Ruthenium in an interstitial position in ordered Ga0.5Al0.5Sb (No. 115) (atomically ordered alloy) was studied in r2SCAN+rVV10, where its Ru–Ga nearest-neighbour bond length for charge 0 equals 2.62 Å.